DFT results

Within DFT (LDA), Nb2CN (space group Imm2) (remark: doubtful: it includes the strain energy of another functional's geometry) is found to have an energy of mixing from NbN and NbC in the P-6m2 structure of -38.97 meV/atom.